DFT results

r²SCAN predicts that an O atom (bonded to 3 Ga; 2.64 Å from the defect) at an O vacancy holding one H (charge +1; as H on metal; the missing O was bonded to 2 Ga and 1 Zn; nearest metals Ga at 1.8 Å, Zn at 2.0 Å, Ga at 2.8 Å, Ga at 3.5 Å and Ga at 3.6 Å) in amorphous gallium zinc oxide with an atomic Ga:Zn ratio of 1:1 (remark: such values missed their lab check; a learned potential made the glass) has a ¹⁷O QCC (C_Q) of 4.06 MHz and an EFG tensor asymmetry of 0.69.